With TPSS, we obtain for CsRbSr$_2$Cl$_6$ (Cmmm, No. 65) (remark: doubtful: the cell and its end members may not have kept one structure) a mixing enthalpy with respect to P4/mbm CsSrCl$_3$ and P4/mbm RbSrCl$_3$ of 1.252 meV/atom.